First-principles data

Formula & Symmetry & Case & Method & Remark & Result \\
\hline
orthorhombic TiNbSiGe & Pmm2 & (001) in-plane biaxial strain of +1% & r2SCAN+rVV10 & - & electronic DOS in a window of about ±0.2 eV centered on the Fermi energy 0.501 states/eV per atom \\
NbWTe4 & P-6m2 & -3% uniaxial strain along [11-20] & rev-vdW-DF2 & - & electronic DOS in a window of about ±0.2 eV centered on the Fermi energy 0.613 states/eV per atom; E(ε) − E(0) 6.669 meV atom⁻¹; axial stress under uniaxial loading (tensile positive) -2.547 GPa \\
rhombohedral AlBBi$_2$ & R3m & 3 GPa & PBEsol & - & electronic DOS in a window of about ±0.2 eV centered on the Fermi energy 0.151 states/eV per atom; average v$_F$ 4.525 10⁵ m/s \\
hexagonal Y$_2$BiP$_3$ (yttrium bismuth phosphide) & P-6m2 & same cell size and shape as Y$_2$TlP$_3$ & PBE & doubtful & electronic DOS in a window of about ±0.2 eV centered on the Fermi energy 0.109 states/eV per atom \\
tetragonal Ca2CuSbO4 & P4/mmm & at 20 GPa & PBEsol & - & electronic DOS in a window of about ±0.2 eV centered on the Fermi energy 0.170 states/eV per atom \\
trigonal ordered TiSe$_{0.5}$Te$_{1.5}$ & P3m1 & same cell size and shape as Mo$_2$SeTe$_3$ & PBE & - & electronic DOS in a window of about ±0.2 eV centered on the Fermi energy 0.697 states/eV per atom \\
cubic Co-Cu-Al compound CoCuAl$_2$ & Fm-3m & same cell size and shape as RhCuAl$_2$ & LDA (VWN) & - & electronic DOS in a window of about ±0.2 eV centered on the Fermi energy 0.575 states/eV per atom; average v$_F$ 5.178 10⁵ m/s; maximum atom-resolved spin moment 0.000 μB \\
Cd2Si2As3I3 & Cm & - & LDA & doubtful & electronic DOS in a window of about ±0.2 eV centered on the Fermi energy 0.268 states/eV per atom \\
orthorhombic W$_2$MoSi$_6$ (tungsten molybdenum silicide) & Immm & - & PBEsol & - & electronic DOS in a window of about ±0.2 eV centered on the Fermi energy 0.090 states/eV per atom \\
rhombohedral Ga$_4$PbSi (gallium lead silicide) & R3m & uniaxial strain ε = -1% along [0001] & PBEsol & - & electronic DOS in a window of about ±0.2 eV centered on the Fermi energy 0.424 states/eV per atom; E(ε) − E(0) 0.214 meV atom⁻¹; axial stress under uniaxial loading (tensile positive) -0.213 GPa \\
monoclinic Nb$_4$W$_2$C$_3$ (niobium tungsten carbide) & C2/m & - & r2SCAN & - & electronic DOS in a window of about ±0.2 eV centered on the Fermi energy 0.405 states/eV per atom \\
TiSSe & - & 2D sheet & PBE & doubtful & electronic DOS in a window of about ±0.2 eV centered on the Fermi energy 0.184 states/eV per atom \\
NiSc & Pm-3m & -1.5% biaxial strain in the (001) plane & WC & doubtful: the k-mesh, or the interpolation on it, may be too coarse & electronic DOS in a window of about ±0.2 eV centered on the Fermi energy 0.652 states/eV per atom \\
monoclinic Nb-W compound Nb$_2$W$_5$ & C2/m & uniaxial strain ε = +1% along [100] & r2SCAN & - & electronic DOS in a window of about ±0.2 eV centered on the Fermi energy 0.409 states/eV per atom; E(ε) − E(0) 1.587 meV atom⁻¹; axial stress under uniaxial loading (tensile positive) 2.805 GPa \\
tetragonal Ti-Ag compound Ti$_2$Ag & I4/mmm & biaxially strained by +2% in the (001) plane, cell otherwise fixed & rev-vdW-DF2 & - & electronic DOS in a window of about ±0.2 eV centered on the Fermi energy 0.707 states/eV per atom; average v$_F$ 3.334 10⁵ m/s \\
SnPd3 & Pm-3m & on the lattice of CoPd3 & PBEsol & doubtful & electronic DOS in a window of about ±0.2 eV centered on the Fermi energy 0.235 states/eV per atom \\
tetragonal Bi & P4/nmm & 4.5 GPa & revPBE & - & electronic DOS in a window of about ±0.2 eV centered on the Fermi energy 0.521 states/eV per atom; average v$_F$ 13.69 10⁵ m/s \\
tetragonal Ti$_2$CS$_2$ & I4/mmm & (001) in-plane biaxial strain of +1% & r2SCAN+rVV10 & doubtful & electronic DOS in a window of about ±0.2 eV centered on the Fermi energy 0.218 states/eV per atom \\
hexagonal ZrBr$_3$ (zirconium bromide) & P6$_3$/mcm & - & LDA & doubtful & electronic DOS in a window of about ±0.2 eV centered on the Fermi energy 0.425 states/eV per atom \\
trigonal CaPb$_2$Sb$_2$ (calcium lead antimonide) & P-3m1 & - & LDA & doubtful & electronic DOS in a window of about ±0.2 eV centered on the Fermi energy 0.291 states/eV per atom \\
orthorhombic Ru-Pt compound Ru$_7$Pt$_3$ & Amm2 & uniaxial strain ε = +1.2% along [001] & PBEsol & - & electronic DOS in a window of about ±0.2 eV centered on the Fermi energy 1.027 states/eV per atom; E(ε) − E(0) 2.585 meV atom⁻¹; axial stress under uniaxial loading (tensile positive) 4.984 GPa \\
monoclinic LaAsP$_2$ & C2/m & (010) in-plane biaxial strain of +3% & r2SCAN & - & electronic DOS in a window of about ±0.2 eV centered on the Fermi energy 0.449 states/eV per atom; E(ε) − E(0) 15.24 meV atom⁻¹; mean in-plane stress σ$_∥$ (positive = tensile) 3.718 GPa \\
Si2CGe & R3m & +1% uniaxial strain along [0001], other dimensions held & GFN1-xTB (tight binding) & - & electronic DOS in a window of about ±0.2 eV centered on the Fermi energy 0.125 states/eV per atom; E(ε) − E(0) 1.384 meV atom⁻¹; axial stress under uniaxial loading (tensile positive) 2.554 GPa \\
monoclinic Co$_2$Ni$_2$GeSi$_3$ & Pm & biaxially strained by +2.4% in the (001) plane, cell otherwise fixed & PBE & - & electronic DOS in a window of about ±0.2 eV centered on the Fermi energy 0.399 states/eV per atom; E(ε) − E(0) 16.57 meV atom⁻¹; mean in-plane stress σ$_∥$ (positive = tensile) 8.584 GPa \\